Compound, Case, Theory, Remark, Increase in infrared intensity per cell (equivalent single line of the same height) [km/mol]
bare Si(001)-2×1, "gain peak (mostly the symmetric C-H stretch of CH3 bonded to Si) in the infrared difference spectrum (after less before, reacting groups only, field normal to the surface, 20 cm-1 line width) of the step SiH3CH3(g) → SiH2CH3* + H* (at neighbouring atoms of two dimers in one row (bare Si and bare Ge)), 2.4 nm² cell", r2SCAN+rVV10, "not checked against measurements; this method's intensities are noisy on Si and Ge, and weak ones by twofold or more; the product may have lower forms", 2.6
α-cristobalite SiO2(101) with 4.9 NH2 per nm², "gain peak (mostly the symmetric C-H stretch of CH3 bonded to N) in the infrared difference spectrum (after less before, reacting groups only, field normal to the surface, 20 cm-1 line width) of the step N-H* + Hf(NEtMe)4 → N-Hf(NEtMe)3* + HNEtMe, 1.6 nm² cell", r2SCAN+rVV10, not checked against measurements; one of several forms of this termination; the product may have lower forms, 180